First-principles data

- chalcopyrite GaAlAs2 (space group I-42d): PBEsol relative energy vs. the R3m polymorph 0.29 meV/atom
- monoclinic indium monoselenide: HSE06+D3(BJ) (remark: doubtful: it includes the strain energy of another functional's geometry) relative energy vs. the R3m polymorph -2.99 meV/atom